amorphous InGaZnO4 of low density (4.75 g/cm³), Ga atom (bonded to 4 O at 1.81 to 1.89 Å) (the higher in coupling of 2 such), defect-free, quenched sample 7 by r2SCAN with semicore states (remark: such values missed their lab check; a learned potential made the glass; the sign means little, as η is near 1) => ⁷¹Ga quadrupole coupling constant (C_Q) 18.6 MHz